Simulation summary

- the reaction Zn(C2H5)2* → Zn(C2H5)* + C2H5* on Mo(110) precovered with 2.3 (Cp) per nm², 1.75 nm² cell: harmonic transition-state theory on RPBE//rev-vdW-DF2 (remark: no saddle was found on the path; may be too fast, as any rise to the separated fragments isn't counted) log10 of the reaction probability per collision from the gas (300 °C, if the layer doesn't block it) -7.7
- surface reaction CH3CH(CH3)OH(ads) → CH3C(CH3)OH(ads) + H(ads) on Cp-covered Ru(0001) (1.9 Cp nm⁻²), surface cell area 1.59 nm²: harmonic transition-state theory on optB88-vdW//rev-vdW-DF2 (remark: the same calculation in rev-vdW-DF2 missed its lab check on clean surfaces' barriers; any barrier to entering the layer is left out; may be too fast, as any rise to the separated fragments isn't counted) log10 of the reaction probability per collision from the gas (300 °C, if the layer doesn't block it) -5.7